Calculated properties

| Formula | Space group | Case | Method | net magnetization [μB/atom] |
|---|---|---|---|---|
| CoCuO4 | I4_1md | - | LDA | 0.31 |
| NbTaTe8VW | Cm | - | LDA | 0.11 |
| TiMnTe4 | P-3m1 | - | HSE | 0.54 |
| CoRh5 | P-3m1 | (0001) in-plane biaxial strain of +0.5% | BEEF-vdW | 0.33 |
| CoMnNi2 | I4/mmm | - | PBEsol+SOC | 1.21 |
| Co2Fe2MnPd | P4mm | - | rVV10 | 2.13 |
| Br2CrI | C2 | ferromagnetically ordered | TASK | 0.75 |
| Cu2FeAlO4 | P-3m1 | +3% biaxial strain in the (10-10) plane, other dimensions held | GGA-PBEsol | 0.12 |